Simulation summary

| Compound | System | Theory | Remark | E$_{TS}$(covered) − E$_{TS}$(clean), both relative to the gas phase [eV] |
|---|---|---|---|---|
| surface reaction MoO$_2$Cl$_2$(ads) + B(ads) → MoO$_2$Cl(ads) + BCl(ads) on Mo(110) bearing 23.2 preadsorbed B per nm² | slab cell with a surface area of 1.12 nm² | RPBE//rev-vdW-DF2 | the barrier may be far too high, as the path may not begin at the reactant's lowest pose; it binds differently on the clean surface | 2.36 |
| surface step HI* + Cl* → HCl* + I* on an Ru(0001) slab carrying 7.9 preadsorbed Cl atoms per nm² | slab cell with a surface area of 1.02 nm² | r2SCAN+rVV10//rev-vdW-DF2 | the same calculation in rev-vdW-DF2 missed its lab check on clean surfaces' barriers; the barrier may be too high, as the path starts above the reactants' lowest state; it binds differently on the clean surface | 3.12 |